DFT results

OH-terminated amorphous SiO2 (4.1 OH nm⁻²), band of the antisymmetric deformation of CH3 bonded to N (2 modes per cell) at the reacting site after the step O-H* + (O)2Hf(NEtMe)2* → (O)3Hf(NEtMe)* + HNEtMe (earlier: Hf(NEtMe)4 binds at O-H and loses NEtMe as HNEtMe, then the grafted group loses NEtMe as HNEtMe to another O-H), A_cell = 1.5 nm²; GGA-PBEsol (remark: such values missed their lab check in r2SCAN+rVV10; one small patch, and a learned potential made the glass; the product may have lower forms); harmonic wavenumber (intensity-weighted mean): 1423 cm-1